Formula & Symmetry & System & Functional & Remark & E_vac − E_CBM [eV] \\
\hline
SnGeS2 & Pmc21 & sheet, 4 layers & GGA-PBEsol & doubtful & 4.8 \\